First-principles data

Formula & Space group & Case & Method & Remark & Substitution energy E$_{sub}$ [eV] \\
\hline
2H-MoTe$_2$ & - & Mo-site Bi, 1-in-8 doping, with -2% equibiaxial strain parallel to (0001) & LDA & doubtful: it includes the strain energy of another functional's geometry & 3.52 \\
ordered Si$_{0.5}$Ge$_{0.5}$ & P2$_1$/m, no. 11 & Ge-site Bi (next to 3 Ge and 1 Si), +2% (001) biaxial strain ({110} of the parent cubic lattice), 1 out of 16 replaced & LDA & doubtful: it includes the strain energy of another functional's geometry & 1.21 \\
R8 Ge & R$\bar{3}$, no. 148 & substitutional B (site 2 of 2), 1 out of 32 & r2SCAN & - & 1.34 \\
LaTi$_2$BiO$_6$ & R32, no. 155 & O-site N (3-fold site), 1 out of 18 & MACE-MPA-0 (machine-learned potential) & - & 1.70 \\
vysotskite (PdS) & P42/m & Se substituting for S, 1 in 16 & PET-MAD-S 1.6 (machine-learned potential) & - & 0.27 \\
ordered Mg$_{0.375}$Zn$_{0.625}$O & Cm, no. 8 & Zn-site Ga (site 2 of 4), 1 out of 10 & LDA & doubtful: it includes the strain energy of another functional's geometry & 0.18 \\
wurtzite AlP & P63mc & Sb substituting for P, 1 in 18 & PW91 & doubtful: it includes the strain energy of another functional's geometry & 1.43 \\
InGaZnO$_4$ & R3m, no. 160 & Ga-site Sn, 1 out of 4 & PBEsol & - & 1.88 \\
hexagonal Ge$_2$Sb$_2$Te$_5$ & P$\bar{3}$m1, no. 164 & Sb-site Si, 1 out of 8 & PET-OMat-S (machine-learned potential) & doubtful: it includes the strain energy of another functional's geometry & 0.56 \\
Zr$_4$CN$_3$ & P2/m, no. 10 & N-site Cl (site 1 of 3), 1 out of 12 & r2SCAN & - & 3.03 \\
LiCaP & P31m, no. 157 & Li-site Mg, 1 out of 9 & PBEsol & - & 1.25 \\
γ-MgAgSb & - & Sb-site S, 1 out of 8 & PET-MAD-S 1.6 (machine-learned potential) & - & 0.08 \\
ordered BiSbSe$_{1.5}$Te$_{1.5}$ & Cm, no. 8 & Bi-site Sn (next to 6 Se), 1 out of 6 & PET-MAD-S 1.6 (machine-learned potential) & doubtful: it includes the strain energy of another functional's geometry & 0.15 \\
ordered Ge$_{2.5}$Si$_{2.5}$C & Pm, no. 6 & Ge-site Ga (site 2 of 5), 1 out of 20 & r2SCAN & doubtful & 0.30 \\
NbP & I4$_1$md, no. 109 & Nb-site Zr, 1 out of 18 & LDA & doubtful: it includes the strain energy of another functional's geometry & -0.30 \\
ordered W$_{0.5}$Mo$_{0.5}$OS & P$\bar{6}$m2, no. 187 & Mo-site Sb, ε$_{biaxial}$ = -1%, strain plane (0001) in the ordered-cell basis, doping level 1/4 & PBE+D3(BJ) & - & 4.91 \\